First-principles data

ωB97M-V//ωB97X-D3(BJ) gives the gas-phase dissociation SiPh(OMe)2 → SiPh(OMe) + OCH3 (remark: not checked against measurements) a bond dissociation energy at 0 K of 3.04 eV. B2GP-PLYP-D3(BJ)//ωB97X-D3(BJ) predicts that the removal of CO from gaseous W(CO)₃(NH₃) to leave W(CO)₂(NH₃) (remark: not checked against measurements) has a bond dissociation energy at 0 K of 3.16 eV. ωB97M-V//ωB97X-D3(BJ) predicts that the gas-phase dissociation GaMe(tBu) → GaMe + tBu (remark: not checked against measurements) has a bond dissociation energy at 0 K of 0.90 eV. ωB97M-V//ωB97X-D3(BJ) gives the gas-phase dissociation BMe(NEtMe) → B(NEtMe) + CH3 (remark: not checked against measurements) a bond dissociation energy at 0 K of 2.82 eV.